Ga2PtK in #14 / r2SCAN+rVV10 / density: 6.38 g/cm³ / energy above competing phases: 58 meV/atom / cohesive energy: 3.69 eV/atom
CsSe3S3 in #1 / r2SCAN+rVV10 / density: 3.55 g/cm³ / energy above competing phases: 33 meV/atom / cohesive energy: 2.95 eV/atom
AlSnF7 in Imma / r²SCAN / density: 3.63 g/cm³ / energy above competing phases: 22 meV/atom / cohesive energy: 4.60 eV/atom
In2K6NHS5 in #1 / r2SCAN+rVV10 / density: 2.61 g/cm³ / energy above competing phases: 12 meV/atom / cohesive energy: 3.30 eV/atom
CuNi14CoTh16N32 in I4 / r²SCAN / density: 10.33 g/cm³ / energy above competing phases: 39 meV/atom / cohesive energy: 6.09 eV/atom / states at Fermi level: 0.14 per eV per atom
ZnK2SiSe4 in #121 / r²SCAN / density: 3.90 g/cm³ / energy above competing phases: 19 meV/atom / cohesive energy: 3.29 eV/atom
Bi2Ge2O7 in #227 / r²SCAN / density: 8.55 g/cm³ / energy above competing phases: 99 meV/atom / cohesive energy: 4.46 eV/atom
MgAl2O4 in I41/amd / r²SCAN / density: 3.64 g/cm³ / energy above competing phases: 88 meV/atom / cohesive energy: 6.06 eV/atom; vs observed: MgAl2O4 (Fd-3m): cohesive energy 6.101 eV per atom; MgAl2O4 (spinel, Fd-3m): density 3.6 g/cm³ (298 K)